First-principles data

compound; symmetry; system; observed; theory; result
Hf10In3Sb3; P-62m, No. 189; -; -; r²SCAN+rVV10; "density ρ 12.04 g cm⁻³; decomposition energy (negative if stable) 20 meV per atom; atomization energy per atom 5.63 eV atom⁻¹; electronic DOS g(E_F) 0.44 per eV per atom"
Gd2Mo4O15; P2_1/c, No. 14; -; -; r²SCAN+U; "density ρ 4.55 g cm⁻³; decomposition energy (negative if stable) 3 meV per atom"
iridium; Pm-3m, No. 221; without spin polarization; "Ir (Fm-3m): cohesive energy = 665 kJ/mol, or 6.89 eV per atom (enthalpy of atomization); Ir (cubic, Fm-3m): density = 22.5 g/cm³"; r2SCAN meta-GGA; "density ρ 22.02 g cm⁻³; atomization energy per atom 7.07 eV atom⁻¹; electronic DOS g(E_F) 0.806 per eV per atom"
Bi4Gd2Zn; P-4m2, No. 115; -; -; r²SCAN+rVV10; "density ρ 10.20 g cm⁻³; decomposition energy (negative if stable) 36 meV per atom; atomization energy per atom 3.52 eV atom⁻¹; electronic DOS g(E_F) 0.26 per eV per atom"
BrK3O; Pm-3m, No. 221; -; -; r²SCAN+rVV10; "density ρ 2.59 g cm⁻³; decomposition energy (negative if stable) 3 meV per atom; atomization energy per atom 2.94 eV atom⁻¹"
Ge2NdNi2; I4/mmm, No. 139; -; -; r2SCAN meta-GGA; "density ρ 8.10 g cm⁻³; decomposition energy (negative if stable) -46 meV per atom; electronic DOS g(E_F) 0.67 per eV per atom"
thortveitite-type dimagnesium diphosphate; -; -; Mg2P2O7 (monoclinic, P21/c): density = 3.058 g/cm³; r2SCAN meta-GGA; "density ρ 3.17 g cm⁻³; decomposition energy (negative if stable) -18 meV per atom; atomization energy per atom 5.49 eV atom⁻¹"
GaNbSi; Cmcm, No. 63; -; -; r2SCAN meta-GGA; "density ρ 6.85 g cm⁻³; decomposition energy (negative if stable) -4 meV per atom; atomization energy per atom 5.13 eV atom⁻¹; electronic DOS g(E_F) 0.22 per eV per atom"
CuNi3Y3; Cmcm, No. 63; -; -; r2SCAN meta-GGA; "density ρ 6.52 g cm⁻³; decomposition energy (negative if stable) 2 meV per atom; atomization energy per atom 4.66 eV atom⁻¹; electronic DOS g(E_F) 0.62 per eV per atom"
Ga2Nd2Te; R-3m, No. 166; -; -; r2SCAN meta-GGA; "density ρ 6.99 g cm⁻³; decomposition energy (negative if stable) -57 meV per atom; electronic DOS g(E_F) 0.20 per eV per atom"
Y4Pt3; I-43d; -; -; DFT (PBEsol); "density ρ 9.75 g cm⁻³; decomposition energy (negative if stable) 51 meV per atom; electronic DOS g(E_F) 0.41 per eV per atom"
AlHf2; I4/mcm, No. 140; -; density = 10.283 g/cm³ (X-ray); r2SCAN meta-GGA; "density ρ 10.50 g cm⁻³; decomposition energy (negative if stable) 37 meV per atom; atomization energy per atom 5.75 eV atom⁻¹; electronic DOS g(E_F) 0.87 per eV per atom"
gallium antimonate; Cmmm, No. 65; -; GaSbO4 (tetragonal, P42/mnm): density = 6.57 g/cm³; r²SCAN+rVV10; "density ρ 6.58 g cm⁻³; decomposition energy (negative if stable) -103 meV per atom; atomization energy per atom 4.69 eV atom⁻¹"
argutite (germanium(IV) oxide); -; -; density = 6.239 g/cm³ (α, tetragonal, 293 K), cohesive energy = 340.9 kcal/mol (rutile); r2SCAN meta-GGA; "density ρ 6.19 g cm⁻³; decomposition energy (negative if stable) -471 meV per atom; atomization energy per atom 4.97 eV atom⁻¹"
AlN2SiTi4; P-6m2, No. 187; -; -; r2SCAN meta-GGA; "density ρ 4.50 g cm⁻³; decomposition energy (negative if stable) 52 meV per atom; atomization energy per atom 5.87 eV atom⁻¹; electronic DOS g(E_F) 0.46 per eV per atom"
Cu3Th; Cmcm, No. 63; -; -; r2SCAN meta-GGA; "density ρ 10.35 g cm⁻³; decomposition energy (negative if stable) 10 meV per atom; atomization energy per atom 4.56 eV atom⁻¹; electronic DOS g(E_F) 0.57 per eV per atom"
Ca3Mo2O7; Cc, No. 9; -; -; r²SCAN+U; "density ρ 4.62 g cm⁻³; decomposition energy (negative if stable) 10 meV per atom"
AlB2-type scandium diboride; P6/mmm, No. 191; -; density = 3.67 g/cm³ (hexagonal, theoretical density); r2SCAN meta-GGA; "density ρ 3.67 g cm⁻³; atomization energy per atom 6.37 eV atom⁻¹; electronic DOS g(E_F) 0.283 per eV per atom"
Cd4SSeTe2; I-4, No. 82; -; -; r²SCAN+rVV10; "density ρ 5.57 g cm⁻³; decomposition energy (negative if stable) 14 meV per atom; atomization energy per atom 2.64 eV atom⁻¹"
Ag3Cl6Sc; R-3, No. 148; -; -; r2SCAN meta-GGA; "density ρ 4.08 g cm⁻³; decomposition energy (negative if stable) 14 meV per atom; atomization energy per atom 3.39 eV atom⁻¹"
Lu2SSe2; Immm, No. 71; -; -; rev-vdW-DF2; "density ρ 7.03 g cm⁻³; decomposition energy (negative if stable) 29 meV per atom"
BaNd2CoO5; Immm; -; -; r²SCAN+U; "density ρ 6.93 g cm⁻³; decomposition energy (negative if stable) -28 meV per atom"
Cs16ClF15; Fm-3m; -; -; r2SCAN meta-GGA; "density ρ 5.09 g cm⁻³; decomposition energy (negative if stable) 83 meV per atom; atomization energy per atom 3.52 eV atom⁻¹"
Co13Cu2; P-1; -; -; r2SCAN meta-GGA; "density ρ 8.94 g cm⁻³; decomposition energy (negative if stable) 57 meV per atom; atomization energy per atom 4.56 eV atom⁻¹; electronic DOS g(E_F) 0.83 per eV per atom"
Ag8Sn3VTe4S8; Fmm2; -; -; r²SCAN+rVV10; "density ρ 5.41 g cm⁻³; decomposition energy (negative if stable) 118 meV per atom; atomization energy per atom 3.41 eV atom⁻¹"
Cs5I2P2; Cmce, No. 64; -; -; r²SCAN+rVV10; "density ρ 4.12 g cm⁻³; decomposition energy (negative if stable) 26 meV per atom; atomization energy per atom 2.61 eV atom⁻¹"
CoMn2O3; P-3m1, No. 164; -; -; r²SCAN+U; density ρ 5.71 g cm⁻³
As15BiIn16; I-43m, No. 217; -; -; r²SCAN+rVV10; "density ρ 5.74 g cm⁻³; decomposition energy (negative if stable) 8 meV per atom; atomization energy per atom 3.17 eV atom⁻¹"
Li2OSb2Ti2; I4/mmm, No. 139; -; -; r2SCAN meta-GGA; "density ρ 4.89 g cm⁻³; decomposition energy (negative if stable) -20 meV per atom; atomization energy per atom 4.22 eV atom⁻¹; electronic DOS g(E_F) 0.04 per eV per atom"
In2Ni2Sc; P-3m1, No. 164; -; -; r2SCAN meta-GGA; "density ρ 7.42 g cm⁻³; decomposition energy (negative if stable) 13 meV per atom; atomization energy per atom 4.03 eV atom⁻¹; electronic DOS g(E_F) 0.34 per eV per atom"
Hf23MgN12; Pmm2, No. 25; -; -; r2SCAN meta-GGA; "density ρ 12.94 g cm⁻³; decomposition energy (negative if stable) 62 meV per atom; atomization energy per atom 7.00 eV atom⁻¹; electronic DOS g(E_F) 0.36 per eV per atom"
AgAl7Ba2; P-4m2, No. 115; -; -; r2SCAN meta-GGA; "density ρ 4.02 g cm⁻³; decomposition energy (negative if stable) 20 meV per atom; atomization energy per atom 3.48 eV atom⁻¹; electronic DOS g(E_F) 0.35 per eV per atom"